First-principles data

[HSEsol] Mg11InSe8S4 (P1): theoretical band gap = 1.28 eV
[r2SCAN+rVV10] ordered Mg0.4Cd0.6Se(001) (#119): γ_surf = 0.61 J/m2
[r²SCAN] Sn5Te6 (R-3m): magnetic moment = 0.00 μB/atom
[r2SCAN+rVV10] GdO2 (C2/m): ΔHf = -3.19 eV atom⁻¹